Simulation summary

Q: What does LDA give for an antiparallel ZnBr2/ZrS2 heterobilayer (CdI2-type ZnBr2 on top) in AbC AcB stacking (atomic planes listed from the bottom, A/B/C for anions, layers strained to share one in-plane unit cell) (remark: not checked against measurements)?
A: The valence-band maximum (VBM) vs. vacuum above the slab is -6.386 eV and the energy of the conduction band bottom with the top-side vacuum level set to zero is -5.373 eV.

Task: estimate the rev-vdW-DF2 with spin-orbit coupling result for a bilayer of GaSe-type GaInTe2 (Te-In-Ga-Te from the bottom) on GaSe-type GaInTe2 (Te-Ga-In-Te from the bottom) in AbbA BccB stacking (sites lettered from the bottom, anions in capitals) (remark: not checked against measurements).
Answer: E_VBM − E_vac (top-side vacuum, k at 0.16 of Γ→K) -5.045 eV, share of the VBM partial charge density in layer 1 from the bottom 48 %, share of the VBM partial charge density in layer 2 from the bottom 52 %, vacuum-aligned CBM at the Gamma point (top-side vacuum reference) -4.339 eV, fraction of the CBM probability density in layer 1 from the bottom 51 % and fraction of the CBM probability density in layer 2 from the bottom 49 %

Q: What does rev-vdW-DF2 give for a parallel bilayer of CdI2-type ZnBr2 on SnSe2, strained to a common lattice, AbC BcA stacked (atomic planes listed from the bottom, A/B/C for anions, layers strained to share one in-plane unit cell) (remark: not checked against measurements)?
A: The valence-band maximum (VBM) vs. vacuum above the slab is -5.964 eV and the energy of the conduction band bottom with the top-side vacuum level set to zero is -5.344 eV.

Q: What does optB86b-vdW give for a vertically stacked bilayer of ZrSSe over SnS2 (ZrSSe ordered S-Zr-Se from below) in AbC AbC stacking (atomic planes listed from the bottom, A/B/C for anions, layers strained to share one in-plane unit cell) (remark: not checked against measurements)?
A: The valence-band maximum (VBM) vs. vacuum above the slab is -5.928 eV and the energy of the conduction band bottom with the top-side vacuum level set to zero is -5.498 eV.

Q: What does optB86b-vdW give for a bilayer of GaSe-type GaInS2 (S-Ga-In-S from the bottom) on ZrS2 in AbC BaaB stacking (atomic planes listed from the bottom, A/B/C for anions, layers strained to share one in-plane unit cell) (remark: not checked against measurements)?
A: The valence-band maximum (VBM) vs. vacuum above the slab is -6.687 eV and the energy of the conduction band bottom with the top-side vacuum level set to zero is -5.834 eV.

Q: What does HSE06 on r2SCAN+rVV10 geometries give for InS/ZrSe2 bilayer with InS in the GaSe structure on top, parallel, AbC AbbA stacking (atomic planes listed from the bottom, A/B/C for anions, layers strained to share one in-plane unit cell) (remark: not checked against measurements)?
A: The E_VBM(Γ) − E_vac (top side) is -6.299 eV, the share of the VBM partial charge density in layer 1 from the bottom is 100 %, the share of the VBM partial charge density in layer 2 from the bottom is 0.00 %, the EC(M) − E_vac,top is -5.000 eV, the fraction of the CBM probability density in layer 1 from the bottom is 99 % and the fraction of the CBM probability density in layer 2 from the bottom is 1 %.

Task: estimate the rev-vdW-DF2 result for a bilayer of α-In2Se3-type In2Te3 (fourfold side down) on α-In2Se3-type In2Te3 (fourfold side up) in AcBbA BaAcB stacking (stacking listed bottom to top, anions in uppercase) (remark: not checked against measurements).
Answer: valence-band maximum (VBM) vs. vacuum above the slab -5.631 eV and energy of the conduction band bottom with the top-side vacuum level set to zero -5.265 eV

Q: What does rev-vdW-DF2 with spin-orbit coupling give for 2L GaS in the parallel AbbA BccB structure (8 GPa pressure applied perpendicular to the layers, first letter is the lowest site, anion sites in capitals) (remark: not checked against measurements)?
A: The VB maximum at 0.17 of the Γ-to-M segment (upper vacuum level set to zero) is -5.742 eV, the share of the VBM partial charge density in layer 1 from the bottom is 50 %, the share of the VBM partial charge density in layer 2 from the bottom is 50 %, the EC(M) − E_vac,top is -4.129 eV, the fraction of the CBM probability density in layer 1 from the bottom is 47 % and the fraction of the CBM probability density in layer 2 from the bottom is 53 %.

Task: estimate the HSE06 on r2SCAN+rVV10 geometries result for monolayer Al2O3 in the α-In2Se3 structure (polar initial geometry, 4-coordinated metal lower and 6-coordinated metal upper, then relaxed) (remark: not checked against measurements; another form is lower than the polar one).
Answer: energy of the valence band top at K measured from the vacuum level above -9.949 eV

Q: What does r2SCAN+rVV10 give for a bilayer of SnSSe (Se-Sn-S from the bottom) on HfSe2 in AbC AbC stacking (sites lettered from the bottom, anions in capitals, strained to a common lattice) (remark: not checked against measurements)?
A: The E_VBM(Γ) − E_vac (top side) is -6.204 eV, the share of the VBM partial charge density in layer 1 from the bottom is 99 %, the share of the VBM partial charge density in layer 2 from the bottom is 1 %, the EC(M) − E_vac,top is -5.451 eV, the fraction of the CBM probability density in layer 1 from the bottom is 39 % and the fraction of the CBM probability density in layer 2 from the bottom is 61 %.

Task: estimate the HSE06 on r2SCAN+rVV10 geometries result for a parallel GeI2 homobilayer with the stacking sequence AbC BcA (stacking listed bottom to top, anions in uppercase) (remark: not checked against measurements).
Answer: E_VBM − E_vac (top-side vacuum, k at 0.24 of Γ→K) -6.237 eV, share of the VBM partial charge density in layer 1 from the bottom 50 %, share of the VBM partial charge density in layer 2 from the bottom 50 %, vacuum-aligned CBM at the Gamma point (top-side vacuum reference) -3.533 eV, fraction of the CBM probability density in layer 1 from the bottom 50 % and fraction of the CBM probability density in layer 2 from the bottom 50 %

Task: estimate the HSE06 on r2SCAN+rVV10 geometries result for monolayer Al2SSe2 in the α-In2Se3 structure with atomic sequence S–Al–Se–Al–Se from bottom to top (polar initial geometry, 4-coordinated metal lower and 6-coordinated metal upper, then relaxed) (remark: not checked against measurements; another form is lower than the polar one).
Answer: VB maximum at 0.20 of the Γ-to-M segment (upper vacuum level set to zero) -6.946 eV and EC(M) − E_vac,top -4.963 eV

Task: estimate the rev-vdW-DF2 result for a 6-layer stack of MoS2 in AbA BcB CaC AbA CaC BcB stacking (stacking listed bottom to top, anions in uppercase) (remark: not checked against measurements).
Answer: valence-band maximum (VBM) vs. vacuum above the slab -5.433 eV and energy of the conduction band bottom with the top-side vacuum level set to zero -4.543 eV

Task: estimate the HSE06 on r2SCAN+rVV10 geometries result for a 5-layer stack of InSe in AbbA BccB CaaC BccB AbbA stacking (stacking listed bottom to top, anions in uppercase) (remark: not checked against measurements).
Answer: VB maximum at 0.09 of the Γ-to-M segment (upper vacuum level set to zero) -5.882 eV, share of the VBM partial charge density in layer 1 from the bottom 10 %, share of the VBM partial charge density in layer 2 from the bottom 25 %, share of the VBM partial charge density in layer 3 from the bottom 31 %, share of the VBM partial charge density in layer 4 from the bottom 25 % and share of the VBM partial charge density in layer 5 from the bottom 10 %

Q: What does HSE06 on r2SCAN+rVV10 geometries give for a 5-layer stack of H-MoTe2 in AbA BcB AbA BcB CaC stacking (stacking listed bottom to top, anions in uppercase) (remark: not checked against measurements)?
A: The E_VBM(Γ) − E_vac (top side) is -5.204 eV, the share of the VBM partial charge density in layer 1 from the bottom is 3 %, the share of the VBM partial charge density in layer 2 from the bottom is 16 %, the share of the VBM partial charge density in layer 3 from the bottom is 29 %, the share of the VBM partial charge density in layer 4 from the bottom is 38 % and the share of the VBM partial charge density in layer 5 from the bottom is 14 %.